Relaxed structures from a DFT study of the aqueous equilibrium [Zn(H2O)6]²⁺ + C6H15NO3 ⇌ [Zn(C6H15NO3)(H2O)2]²⁺ + 4 H2O; ligand, in any protonation state: triethanolamine

They can include metastable forms and fragments. Learned potentials proposed many of the starting structures.

A dissolved species (6 C, 21 H, 1 N, 6 O and 1 Zn atoms, charge +2, singlet), relaxed in B3LYP-D4 in a continuum of water:
35
pbc="F F F"
Zn 0.494 -0.593 -0.997
N -0.404 0.078 0.887
C -0.785 1.516 1.012
C 0.29 2.579 0.871
O 0.758 2.697 -0.485
C -1.654 -0.73 1.017
C -2.355 -0.921 -0.311
O -1.416 -1.585 -1.18
C 0.591 -0.309 1.92
C 1.079 -1.741 1.758
O 1.435 -1.948 0.38
H -1.573 1.716 0.274
H -1.23 1.659 2.014
H -0.173 3.53 1.172
H 1.147 2.396 1.538
H -1.399 -1.72 1.411
H -2.339 -0.256 1.738
H -3.245 -1.551 -0.173
H -2.661 0.036 -0.762
H 1.447 0.371 1.83
H 0.17 -0.188 2.933
H 0.314 -2.476 2.048
H 1.961 -1.892 2.398
O -0.253 0.938 -2.304
O 1.23 -1.769 -2.592
O 2.299 0.534 -0.933
H 1.117 3.587 -0.627
H -1.762 -1.623 -2.086
H 1.479 -2.896 0.178
H -0.065 1.781 -1.833
H -1.215 0.917 -2.435
H 1.003 -1.423 -3.471
H 0.926 -2.692 -2.594
H 2.792 0.507 -1.769
H 1.998 1.468 -0.825

A dissolved species (6 C, 19 H, 1 N, 5 O and 1 Zn atoms, charge +2, singlet), relaxed in B3LYP-D4 in a continuum of water:
32
pbc="F F F"
Zn -0.778 -0.665 -0.505
N 0.545 0.485 0.737
C 1.885 0.56 0.092
C 1.846 0.346 -1.416
O 1.035 -0.817 -1.668
C -0.11 1.805 0.885
C -0.566 2.37 -0.451
O -1.3 1.34 -1.143
C 0.592 -0.253 2.023
C 0.791 -1.744 1.806
O -0.227 -2.202 0.893
H 2.519 -0.219 0.532
H 2.359 1.531 0.309
H 2.869 0.174 -1.781
H 1.423 1.206 -1.953
H 0.566 2.529 1.371
H -0.984 1.665 1.535
H -1.22 3.237 -0.274
H 0.281 2.695 -1.07
H -0.365 -0.086 2.535
H 1.397 0.13 2.674
H 1.782 -1.971 1.386
H 0.689 -2.269 2.768
O -2.584 -0.565 0.62
O -1.696 -1.825 -1.958
H 0.93 -0.951 -2.624
H -1.375 1.551 -2.086
H 0.008 -3.073 0.537
H -2.944 -1.419 0.909
H -3.319 -0.101 0.187
H -2.665 -1.758 -1.997
H -1.385 -1.705 -2.871

A dissolved species (6 C, 23 H, 1 N, 7 O and 1 Zn atoms, charge +2, singlet), relaxed in B3LYP-D4 in a continuum of water:
38
pbc="F F F"
Zn 0.487 -1.386 0.467
N -0.138 0.478 -0.571
C -1.629 0.485 -0.631
C -2.307 1.469 -1.575
O -2.216 2.812 -1.095
C 0.436 0.263 -1.929
C 1.856 -0.266 -1.898
O 1.838 -1.511 -1.175
C 0.443 1.726 0.01
C -0.125 2.221 1.328
O 0.14 1.306 2.408
H -2.017 0.62 0.386
H -1.934 -0.518 -0.955
H -3.366 1.164 -1.641
H -1.883 1.398 -2.59
H 0.424 1.198 -2.512
H -0.201 -0.467 -2.45
H 2.55 0.432 -1.408
H 2.199 -0.441 -2.928
H 1.524 1.571 0.123
H 0.312 2.549 -0.711
H 0.369 3.181 1.542
H -1.206 2.404 1.265
O -0.916 -1.165 2.031
O 2.041 -0.471 1.662
O 1.282 -3.251 1.219
O -0.86 -2.639 -0.643
H -2.674 3.391 -1.722
H 2.74 -1.782 -0.941
H -0.007 1.758 3.253
H -0.716 -0.258 2.371
H -0.749 -1.769 2.772
H 1.59 0.242 2.169
H 2.435 -1.061 2.324
H 1.557 -3.251 2.151
H 0.67 -4.001 1.134
H -0.416 -3.346 -1.14
H -1.531 -3.086 -0.102

A dissolved species (6 C, 17 H, 1 N, 4 O and 1 Zn atoms, charge +2, singlet), relaxed in B3LYP-D4 in a continuum of water:
29
pbc="F F F"
Zn -1.083 -0.265 -0.619
N 0.72 0.108 0.488
C 1.807 0.219 -0.516
C 1.33 0.917 -1.778
O 0.136 0.231 -2.221
C 0.499 1.373 1.23
C -0.942 1.477 1.711
O -1.857 1.235 0.613
C 0.908 -1.054 1.392
C 0.477 -2.349 0.726
O -0.864 -2.141 0.224
H 2.136 -0.796 -0.776
H 2.673 0.758 -0.097
H 1.089 1.977 -1.602
H 2.101 0.848 -2.558
H 0.709 2.21 0.552
H 1.189 1.45 2.088
H -1.178 0.716 2.467
H -1.136 2.47 2.136
H 1.959 -1.133 1.716
H 0.293 -0.893 2.287
H 1.134 -2.626 -0.112
H 0.468 -3.165 1.463
O -2.809 -0.642 -1.63
H -2.741 -0.717 -2.598
H -2.037 2.061 0.134
H -0.256 0.676 -2.99
H -3.544 -0.027 -1.461
H -1.18 -2.918 -0.267

A dissolved species with 12 outer waters (6 C, 43 H, 1 N, 17 O and 1 Zn atoms, charge +2, singlet), relaxed in B3LYP-D4 in a continuum of water:
68
pbc="F F F"
Zn -0.005 0.562 0.76
N 1.333 1.842 1.842
C 2.605 1.978 1.088
C 2.453 1.759 -0.414
O 1.667 0.58 -0.631
C 0.593 3.113 1.998
C 0.018 3.622 0.681
O -0.638 2.55 -0.017
C 1.534 1.163 3.145
C 1.812 -0.323 2.965
O 0.774 -0.892 2.157
H 3.308 1.229 1.472
H 3.053 2.97 1.269
H 3.453 1.629 -0.856
H 1.97 2.609 -0.913
H 1.241 3.896 2.43
H -0.227 2.927 2.704
H -0.704 4.423 0.898
H 0.803 4.041 0.037
H 0.612 1.287 3.728
H 2.359 1.626 3.713
H 2.785 -0.499 2.481
H 1.829 -0.806 3.954
O -1.721 0.703 1.968
O -0.869 -0.826 -0.505
H 1.326 0.559 -1.576
H -0.515 2.684 -1.005
H 1.088 -1.765 1.761
H -1.941 -0.153 2.41
H -2.512 1.023 1.488
H -1.734 -0.53 -0.93
H -0.299 -1.109 -1.238
O 2.952 -0.362 -4.573
H 2.802 -1.183 -5.067
H 3.671 -0.578 -3.958
O -3.167 -0.13 -1.563
H -3.737 -0.865 -1.222
H -3.38 0.673 -1.033
O -1.592 -0.592 -3.817
H -2.218 -0.412 -3.08
H -1.616 -1.553 -3.937
O -4.429 -2.363 -0.613
H -3.665 -2.703 -0.087
H -5.144 -2.236 0.029
O -0.271 -5.063 0.525
H -0.295 -5.774 1.184
H -0.213 -5.517 -0.331
O -2.118 -2.998 0.742
H -1.593 -2.288 0.311
H -1.56 -3.804 0.657
O -1.722 -1.736 3.176
H -0.768 -1.551 3.045
H -1.944 -2.295 2.393
O -0.239 2.96 -2.587
H -1.059 3.054 -3.095
H 0.174 2.12 -2.906
O 2.964 -1.846 -0.933
H 2.546 -0.964 -0.796
H 2.726 -2.091 -1.841
O -3.321 2.021 0.126
H -3.951 2.751 0.214
H -2.427 2.429 0.035
O 0.8 0.509 -3.108
H 1.53 0.185 -3.69
H -0.022 0.016 -3.358
O 1.686 -3.115 1.131
H 1.023 -3.782 0.855
H 2.127 -2.789 0.31

A dissolved species with 12 outer waters (6 C, 45 H, 1 N, 18 O and 1 Zn atoms, charge +2, singlet), relaxed in B3LYP-D4 in a continuum of water:
71
pbc="F F F"
Zn 0.217 -0.338 0.512
N -0.698 0.15 2.483
C -1.107 1.556 2.761
C -0.05 2.646 2.718
O 0.453 2.845 1.398
C -1.924 -0.695 2.547
C -2.647 -0.747 1.218
O -1.733 -1.277 0.251
C 0.325 -0.32 3.449
C 0.81 -1.735 3.136
O 1.034 -1.905 1.731
H -1.901 1.814 2.047
H -1.553 1.587 3.772
H -0.54 3.568 3.07
H 0.784 2.434 3.408
H -1.641 -1.718 2.816
H -2.602 -0.324 3.334
H -3.527 -1.402 1.305
H -2.987 0.251 0.895
H 1.175 0.371 3.397
H -0.071 -0.294 4.48
H 0.08 -2.491 3.46
H 1.744 -1.918 3.687
O -0.378 1.355 -0.618
O 0.867 -1.384 -1.201
O 2.031 0.74 0.859
H 0.83 3.758 1.28
H -2.189 -1.3 -0.637
H 2.004 -2.064 1.562
H -0.362 2.116 0.006
H -1.202 1.36 -1.164
H 0.529 -0.955 -2.034
H 0.44 -2.276 -1.163
H 2.665 0.82 0.107
H 1.688 1.648 1.035
O -1.297 -2.812 -3.529
H -0.702 -2.051 -3.66
H -0.966 -3.246 -2.716
O 2.026 4.685 -1.841
H 1.848 3.745 -2.1
H 1.509 5.221 -2.46
O 0.021 -0.155 -3.471
H -0.816 0.307 -3.238
H 0.695 0.554 -3.411
O 3.786 0.862 -1.261
H 4.674 1.228 -1.13
H 3.894 -0.109 -1.407
O 1.463 5.233 0.778
H 2.307 5.447 1.205
H 1.689 5.06 -0.172
O 1.592 2.032 -2.459
H 2.424 1.633 -2.117
H 0.921 1.813 -1.772
O -2.303 1.078 -2.45
H -2.911 1.718 -2.846
H -2.804 0.233 -2.323
O -3.118 -1.414 -2.015
H -2.593 -1.966 -2.644
H -3.983 -1.866 -1.868
O 3.544 -1.823 -1.389
H 3.791 -2.427 -2.105
H 2.558 -1.736 -1.418
O 3.622 -2.306 1.302
H 3.715 -2.235 0.321
H 3.903 -3.206 1.522
O -0.584 -3.661 -0.896
H -1.122 -3.198 -0.225
H -0.189 -4.423 -0.446
O -5.53 -2.643 -1.567
H -5.456 -3.396 -0.959
H -6.173 -2.052 -1.142
